Ag3S8 (R-3) by DFT-r2SCAN -> decomposition energy (negative if stable) 93 meV per atom, density of states at the Fermi level 0.68 per eV per atom
orthorhombic BaNiPbSn₃ (Cmcm, orthorhombic) by DFT-r2SCAN -> decomposition energy (negative if stable) 64 meV per atom, density of states at the Fermi level 0.50 per eV per atom